DFT results

Q: What does RPBE//rev-vdW-DF2 give for AlCl2I(ads) → AlClI(ads) + Cl(ads) on Al-terminated NiAl(100) (remark: this method puts whole depositions too far uphill)?
A: The Δ_rE for separately adsorbed species is -0.10 eV.

Q: What does rev-vdW-DF2//r²SCAN+rVV10 give for the reaction O-H* + O-Zr(OH)3* → (O)2Zr(OH)2* + H2O (condensation; following O-H* + ZrCl4 → O-ZrCl3* + HCl and then O-ZrCl3* + H2O → O-ZrCl2(OH)* + HCl and then O-ZrCl2(OH)* + H2O → O-ZrCl(OH)2* + HCl and then O-ZrCl(OH)2* + H2O → O-Zr(OH)3* + HCl; the grafted Zr is bonded to one O and two OH of the surface) on hydroxylated α-Al2O3(0001) surface bearing 15.3 bridging OH per nm² (1.37 nm² surface cell) (remark: not checked against measurements)?
A: The reaction energy to the separated products is 1.31 eV, the ΔE (reaction, separated products, best site found) is 1.05 eV, the ΔE_rxn to the adsorbed products, prior to product desorption is 0.33 eV and the desorption energy of the gas-phase product is 0.98 eV.

Task: estimate the RPBE//rev-vdW-DF2 result for the reaction ZrBr* + H* → Zr* + HBr* on Si-terminated ZrSi2(021) (axes c < a < b) (remark: this method puts whole depositions too far uphill).
Answer: Δ_rE for separately adsorbed species 2.71 eV

Task: estimate the r²SCAN+rVV10 result for the reaction F* + BF2* → BF3 (ligand's removal by a reducing agent's fragment; following BF3 → BF2* + F*; the grafted B is bonded to two Cu of the surface) on adsorbate-free Cu(111) (surface cell area 0.88 nm²) (remark: not checked against measurements).
Answer: reaction energy to the separated products -0.85 eV, surface reaction energy excluding product desorption -1.13 eV and desorption energy of the gaseous product 0.28 eV

Task: estimate the RPBE//r²SCAN+rVV10 result for the reaction O-H* + ZnMe2 → O-ZnMe* + CH4 (first ligand exchange) on hydroxylated monoclinic HfO2(-111), with 2.3 terminal OH and 2.3 bridging OH per nm² (1.31 nm² cell) (remark: not checked against measurements; the reference surface relaxed to a lower form).
Answer: overall reaction energy ΔE (isolated reactants → isolated products) -0.48 eV, reaction energy from isolated reactants to adsorbed products (before desorption) -0.37 eV and desorption energy of the gas-phase product -0.11 eV

Q: What does optB88-vdW//rev-vdW-DF2 give for the reaction Ru(dmpd)2* + O* → Ru(dmpd)* + CH3C(CH2)CHC(CH3)CH2O* on Ru(10-11) (dmpd: 2,4-dimethylpentadienyl) (remark: this method puts whole depositions too far uphill)?
A: The Δ_rE for separately adsorbed species is -2.50 eV.

Task: estimate the rev-vdW-DF2 result for the dissociation of Mo(acac)2* into Mo(CH3C(O)CHC(CH2)O)(acac)* and H* on the Mo(111) surface (acac: acetylacetonate) (remark: this method puts whole depositions too far uphill).
Answer: Δ_rE for separately adsorbed species -0.32 eV

Q: What does r²SCAN+rVV10 give for the reaction Hf-O + NH3 → Hf-NH2 + H-O of one molecule with one Hf-O bond in amorphous HfAl2O5 (at one 3.89 Å bond picked for a low transition state, with the attacked Hf bonded to 6 O, and the leaving O to 1 Al and 2 Hf at angles of 64°, 67° and 134° to the bond) (remark: this method missed its lab check on reaction energies; a learned potential made the glass; other bonds change too; the search is unsure in glasses with a metal; the attacked bond doesn't fully break; counted from a lower form of the glass)?
A: The product-state energy with the free molecule plus empty glass as the zero of energy (negative = more stable) is -0.46 eV.

Task: estimate the r²SCAN+rVV10//rev-vdW-DF2 result for the surface reaction cyclo[C(CH2)CHCHCHCH]* -> cyclo[C(CH2)CCHCHCH]* + H* on the (110) face of D0₂₃ ZrAl3, Al-terminated (remark: not checked against measurements).
Answer: Δ_rE for separately adsorbed species 0.38 eV

Task: estimate the rev-vdW-DF2 result for the surface reaction Hf(NH2)I_ads → Hf(NH2)_ads + I_ads on HfN(100), Hf/N termination (remark: this method puts whole depositions too far uphill).
Answer: Δ_rE for separately adsorbed species 0.92 eV

Task: estimate the r²SCAN+rVV10//rev-vdW-DF2 result for the dissociation step *CCHCHCC → *CCHCHC + *C on the (100) facet of Rh (remark: not checked against measurements).
Answer: Δ_rE for separately adsorbed species -1.31 eV

Task: estimate the HSE06-D3(BJ)//r²SCAN+rVV10 with a ωB97M-V cluster correction result for the etch step (*O)SnF3 + H2O(g) → *OH + SnF3(OH)(g) (H2O breaking the last Sn-O back bond; once the site has reacted with 2 HF; Sn in place of the reacting Si atom; the site also has a dative bond to *OH) on (101) surface of α-cristobalite SiO2 with a single-silanol density of 4.9 nm⁻² (1.63 nm² supercell) (remark: not checked against measurements; other bonds change too).
Answer: overall reaction energy (isolated reactants to isolated products) 1.47 eV and reaction energy from separated reactants to adsorbed products -0.27 eV

Q: What does rev-vdW-DF2 give for the dissociation of Si3H8* into SiH3SiH2* and SiH3* on the Si-terminated NbSi2(10-12) slab precovered by N(CH3)2 at 3.9 per nm² (1.53 nm² surface supercell) (remark: not checked against measurements; an adsorbed state may be short-lived; it may split as it lands; the surface itself rearranges; the layer rearranges into a higher form than its reference, and a lower one may exist)?
A: The Δ_rE for separately adsorbed species is -0.97 eV.

Q: What does r²SCAN+rVV10//rev-vdW-DF2 give for AlClI(ads) → AlI(ads) + Cl(ads) on Al-terminated Ni2Al3(10-11) (remark: this method puts whole depositions too far uphill)?
A: The Δ_rE for separately adsorbed species is -0.53 eV.

Task: estimate the r²SCAN+rVV10 result for the etch step (*Ge)GeI3 → *GeI + GeI2(g) (GeI2 leaving; once the site has reacted with 2 HI) on Ge(111) with one H bonded to every outermost Ge atom (surface unit cell of 1.25 nm²) (remark: this method missed its lab check on desorption).
Answer: reaction energy to the separated products 0.84 eV and product desorption energy 0.58 eV

Task: estimate the r²SCAN on r²SCAN+rVV10 geometries result for the reaction Si-C + H2S → Si-SH + H-C of one molecule with one Si-C bond in a-SiOCN (11 at.% H, Si40O40N18C10H14 supercell) (a single Si–C bond of 2.03 Å picked for a low-lying TS, where the attacked Si has 1 O, 1 N and 2 C neighbours and the leaving C has 4 Si, inclined at 99°, 115° and 116° to the bond) (remark: the same calculation in r2SCAN+rVV10 missed its lab check on reaction energies; the glass is a bond-switching model).
Answer: product-state energy with the free molecule plus empty glass as the zero of energy (negative = more stable) 0.57 eV